Calculated properties

Within r2SCAN, the P_{Ge} defect (site 4 of 4) in Sn5Ge7 [P-4m2] (1 in 14) is found to have a substitution energy E_sub of 0.4 eV. Ag3MnSe4(100) [I-42m] (11.7 Å film) was studied in HSE06, where its calculated E_gap equals 0.0 eV.